WSe3 [Im-3], (001) plane strained biaxially by -3% by PBEsol (remark: without LO-TO splitting) → highest Γ-point phonon frequency 296 cm-1
KNa2Au3P2 [R-3m], [1-100]–[0001] shear strain: +1.5% by PET-MAD-S 1.6 (machine-learned potential) (remark: without LO-TO splitting) → highest Γ-point phonon frequency 342 cm-1
FeRh4Ge3 [P4/mmm] by PBEsol (remark: without LO-TO splitting) → highest Γ-point phonon frequency 217 cm-1
Sn7S2Se2Te3 [C2/m] by MACE-MPA-0 (machine-learned potential) (remark: without LO-TO splitting) → highest Γ-point phonon frequency 172 cm-1